Simulation summary

| Compound | Symmetry | System | Functional | Result |
|---|---|---|---|---|
| Y3LaO6 | No. 146 | - | PBEsol | frequency of the lowest Γ-point optical mode (negative values denote imaginary frequencies) 129.4 cm⁻¹; ⟨ε∞⟩ 4.364; direction-averaged n(0) 2.089; ne − no -0.055 |
| HfZn2SiO6 | No. 146 | - | r2SCAN+D3(BJ)-ATM | E_form -2.60 eV/atom |
| NiPtCo | No. 44 | - | PBEsol | E_form -0.07 eV/atom |
| ordered Nb2CSi0.5Sn0.5 | No. 187 | - | HSE06 | D(E) averaged from about 0.2 eV below to about 0.2 eV above EF 0.391 states/eV per atom |
| BiLi6Sb | No. 59 | superlattice period 2 + 2 | PET-MAD-S 1.6 (machine-learned potential) | E_form -0.68 eV/atom |
| AgZn3Ba4Ge4 | No. 121 | - | HSE06 | calculated band gap 0.00 eV |
| AlScGe | No. 189 | - | PBEsol | mean atomic volume 17.5 Å3/atom |
| LaPd4Zn | Cmmm | - | r2SCAN | lattice parameter along the a axis 5.552 Å; length of lattice vector b 8.746 Å; c 4.466 Å; mass density 9.646 g/cm³; mean NN distance 2.669 Å |